Calculated properties

amorphous InGaZnO4 generated with a cooling rate of 270 K/ps, In atom (bonded to 6 O; 3.89 Å from the defect) at an O vacancy (charge 0; the missing O was bonded to 2 In and 1 Ga; nearest metals In at 1.7 Å, In at 2.1 Å, Ga at 2.4 Å, Ga at 3.1 Å and Ga at 3.4 Å) by HSE06 on r2SCAN geometries (remark: such values missed their lab check, which had only other elements; a learned potential made the glass; the structure isn't a minimum in HSE06) => C_Q (e²qQ/h) of ¹¹⁵In -221 MHz